## CrCo3Ni (Cm)
mBEEF results
remark: doubtful: it includes the strain energy of another functional's geometry
mixing enthalpy with respect to I4/m CrCo4 and I4/m CrNi4: 82.36 meV atom⁻¹